We ran HSE06 at r2SCAN's lattice on a defect pair of a P-for-Si substitution and an interstitial N atom in 4H-SiC [P6_3mc, No. 186] (4H polytype, charge state 0, point group Cs) and found that its d(N–C) at the defect is 1.415 Å and its d(P–N) at the defect is 1.567 Å.
When the gas-phase reaction SiHMe(OEt)2 + NH3 → SiH(NH2)(OEt)2 + CH4 is calculated with PBE0-D3(BJ), the absolute value of the TS imaginary frequency is 1411 cm⁻¹, the TS N-H bond distance (cleaving bond) is 1.248 Å, the TS Si-C bond distance (cleaving bond) is 2.195 Å, the forming C-H bond length in the transition state is 1.443 Å and the forming Si-N bond length in the transition state is 1.867 Å.
When the reaction 1/2 H2(g) → H(surface) on initially bare Ni(100), after adsorbing 4.2 H per nm² (0.96 nm² cell) is calculated with r2SCAN+rVV10 (remark: this method missed its lab check; a rebuilt layer, which a real surface needn't reach), the coverage-averaged reaction energy, 0 → this coverage is -0.62 eV and the average reaction energy from 1.0 per nm² to this coverage is -0.62 eV.
When perovskite (SrTiO3)_8 containing 4 substitutional Ca at Sr positions (single SQS, (001) film under 0% biaxial strain, space group Pm, pseudocubic axes a ≤ b) is calculated with PBEsol (remark: the same calculation in PBEsol on the r2SCAN+rVV10 structure missed its lab check; for one orientation of the dopants), the aa component of the electronic dielectric tensor is 5.69, the ε∞ (E ∥ b) is 6.01 and the c-axis electronic dielectric constant is 6.11.
We ran rev-vdW-DF2 on the band of the bend of OH bonded to Hf (one mode per cell) at the reacting site before the step O-H* + SiMe2(NMe2)2 → O-SiMe2(NMe2)* + HNMe2 on hydroxylated monoclinic HfO2(-111) slab carrying 2.3 bridging and 2.3 terminal OH groups per square nanometer (in-plane cell area of 1.3 nm²) (remark: not checked against measurements) and found that its IR band intensity per simulation cell (electric field along the surface normal) is 23 km/mol.
When an O atom (in CH3O2S; bonded to S, and to Ti of the surface; one of 2 alike) of reacted MeSO3H (split into CH3O2S (on Ti) and OH (on Ti)) on clean TiN(100) slab (at a coverage of 0.86/nm²) is calculated with r2SCAN+rVV10 (remark: other products may be lower), the oxygen–sulfur bond length is 1.53 Å, the O(adsorbate)-Ti(surface) bond distance is 2.08 Å and the vertical distance above the highest heavy atom of the adsorbate-free surface is 2.1 Å.
We ran PBEsol ΔSCF on r2SCAN+rVV10 geometries on a surface O atom (bonded to H and 2 La; accepting an H bond from O; level with the surface's top heavy atom) of hydroxylated h-La2O3(0001) with 10.0 OH nm⁻² (remark: its lab check passed, but had no case like this; one of several forms of this termination; the surface is metastable, as it has a lower form; a little less sure, as it converged slowly) and found that its vacuum-referenced O 1s core-level binding energy calibrated against one experimental peak is 534.23 eV.
When ZrNiAl-type LaPtSn (relaxed using the r2SCAN functional) is calculated with LAK, the G/A (ballistic) across (0001) is 0.214 ×10¹⁵ S/m², the G/A (ballistic) across (10-10) is 0.0968 ×10¹⁵ S/m², the G/A (ballistic) across (11-20) is 0.0997 ×10¹⁵ S/m² and the G/A (ballistic) across (10-11) is 0.197 ×10¹⁵ S/m².
When interstitial H near the interfaces of the Si(001)/SiO2/ZrO2 stack (1.0 Å into the Si from interface 1, the upper (001) face of Si against SiO2, bonded to 2 Si at charge +1, bonded to 1 Zr at charge -1) is calculated with HSE06 (remark: one site in one model), the integrated spin density in charge state 0 is 1 μB, the shortest bond distance from the H atom, to a neighbouring Si, charge state 0 is 1.552 Å, the IAO charge on the hydrogen atom (q = 0) is -0.18 e and the largest Hirshfeld atomic magnetic moment, on Si, in charge state 0 is 0.28 μB.
We ran r2SCAN on N_O in amorphous In-Ga-Zn-O (In:Ga:Zn = 2:3:1) (oxygen position formerly bound to two gallium atoms at 1.88 and 2.02 Å, zinc at 2.12 Å and indium at 2.22 Å) (remark: a learned potential made the glass; not checked against measurements, and a related check on crystals missed; a single hole may be bound too weakly; one site in one model) and found that its effective electron correlation energy (U) is 0.16 eV.
We ran LAK on r2SCAN geometries on an O atom (neighbours Zn at 1.96 Å (which has 4 O), In at 2.05 Å (5 O), Zn at 2.09 Å (5 O), Zn at 2.27 Å (4 O); 2.55 Å from the defect) at interstitial H (charge -1; as H on metal; nearest metals Zn at 1.6 Å, Zn at 1.7 Å, Ga at 2.3 Å, Zn at 2.8 Å and In at 3.1 Å) in a-InGaZnO (In:Ga:Zn = 1:3:6) (remark: such values missed their lab check; a learned potential made the glass; usually not the lowest form at this charge) and found that its ¹⁷O QCC (C_Q) is -3.26 MHz and its quadrupolar asymmetry parameter ηQ is 0.54.
We ran r2SCAN+rVV10 on a top Ga atom (originally bonded to 3 F and 2 O) carrying 1 H (the surface has 1 F fewer) on fluorinated β-Ga2O3(010) with 11.6×10¹⁴ F/cm² (surface area of 1.37 nm² per cell) (remark: a state may be metastable; the surface is metastable, as it has a lower form) and found that its QTAIM charge of the Ga atom is 1.68 e, its Δz of the Ga atom (positive outward) is 0.09 Å, its shortest bond length between the Ga atom and the surface is 1.84 Å and its residual coordination number of the Ga atom to the surface is 3.
We ran PBEsol on the antipolar Pbca phase of Hf0.25Zr0.75O2 with uncompensated oxygen vacancies at 3.12% of the oxygen sites (fully relaxed Zr24Hf8O62 supercell, one special quasi-random structure) (remark: not checked against measurements) and found that its shortest pseudocubic lattice parameter is 5.015 Å, its intermediate pseudo-cubic cell parameter is 5.045 Å and its pseudocubic long-axis length is 5.241 Å.
When the band of the Si-H stretch of SiH bonded to three Si (one mode per cell) at the reacting site after the step Si-H* + HfCp(NMe2)3 → Si-Hf(C5H5)(NMe2)2* + HNMe2 on H-terminated Si(100)-(2×1) (one H per dimer atom) (in-plane cell area of 1.2 nm²) is calculated with rev-vdW-DF2 (remark: the product may have lower forms), the harmonic frequency ω is 2059 cm⁻¹.
When a P-for-Si substitution in β-Si3N4 [P6_3/m, No. 176] (charge -1, Cs symmetry, atom: the defect's P, with 3 N as neighbours) is calculated with r2SCAN (remark: further local modes may be missing), the highest local vibrational mode (LVM) frequency with only this atom allowed to move is 529 cm⁻¹, the single-atom vibrational frequency along the axis of intermediate stiffness with all other atoms frozen is 443 cm⁻¹ and the lowest vibrational wavenumber from the single-atom partial Hessian (all other atoms frozen) is 412 cm⁻¹.
When a defect pair of an Al-for-Ti substitution and an O vacancy defect in rutile TiO2 [P4_2/mnm, No. 136] (charge 0, spin 1/2, about C1 symmetry, nucleus: Ti with 6 O at 1.86 to 2.04 Å, 2.8 Å from the atom with the most spin) is calculated with DD-PBE0 on HSE06 geometries, the spin density integrated over the atom's Voronoi cell is 0.186 electrons.